DFT results

Ba2SrTi3O9 (P4mm), neutral O vacancy (site 4 of 6), 30-atom supercell | AM05 | total spin magnetic moment of the cell 0.062 μB | maximum local spin moment 0.010 μB
Na2LiGaAs2 (Cmce), Sn substituting for As (site 1 of 2), 1 in 8 | PBE (remark: doubtful: the moment doesn't fit the electron count, so bands are partly filled on this k-mesh) | total spin magnetic moment of the cell 0.790 μB | maximum local spin moment 0.109 μB
InAlP2 (P3m1), Pb replacing In, with 11.1% lead | PBEsol (remark: doubtful) | total spin magnetic moment of the cell 0.498 μB | maximum local spin moment 0.053 μB
MgZnO2 (P4/mmm), neutral Mg vacancy, biaxial ε_∥ = +3% on (001), 32 atoms/cell | PBEsol+D3 (remark: doubtful) | total spin magnetic moment of the cell 0.321 μB | maximum local spin moment 0.032 μB
zinc-blende InSb (F-43m), neutral In vacancy, 32-atom cell | HSE06 | total spin magnetic moment of the cell 3 μB | maximum local spin moment 0.193 μB
CaHfO2F2 (R3m), neutral F vacancy (7-fold site), 24-atom supercell | PBE (remark: doubtful) | total spin magnetic moment of the cell 0.087 μB | maximum local spin moment 0.013 μB
tetragonal WO3 (P4/ncc), N substituting for O (next to 1 W), 4.17% N | mBJ | total spin magnetic moment of the cell 1 μB
HfGe2SiO8 (Cmmm), N replacing O (next to 2 Ge and 1 Hf), with 12.5% nitrogen | LAK | total spin magnetic moment of the cell 1 μB | maximum local spin moment 0.600 μB
Sr2ZrTiO6 (I4/m), N substituting for O (6-fold site), 1 in 18 | r2SCAN | total spin magnetic moment of the cell 1.003 μB | maximum local spin moment 0.531 μB
MnTaSe2Te2 (P-6m2), Pb replacing Mn, 1/4 substitution | r²SCAN+rVV10 (remark: not the ground state; doubtful) | total spin magnetic moment of the cell 9.332 μB
SiGe (P3m1), In replacing Si (site 2 of 4), 1/16 substitution | PBE (remark: doubtful) | total spin magnetic moment of the cell 0.156 μB | maximum local spin moment 0.016 μB
GaAlAsSb (P3m1), O replacing As (next to 4 Al), with 12.5% oxygen | LDA (remark: doubtful) | total spin magnetic moment of the cell 0.311 μB | maximum local spin moment 0.055 μB